La$_3$AlO [No. 221], neutral H interstitial ($\mathrm{H_{i}}$), periodic cell with 40 atoms by DFT-HSE06 -> density of states within about 0.4 eV of the Fermi energy 0.495 states/eV per atom
Ta10W [C2/m] by DFT-r2SCAN -> lattice parameter along the a axis 13.58 Å, cell parameter along the b axis 4.656 Å, c lattice constant 7.162 Å, density ρ 16.89 g/cm3, mean NN distance 2.814 Å, β angle of the conventional unit cell 120.0 °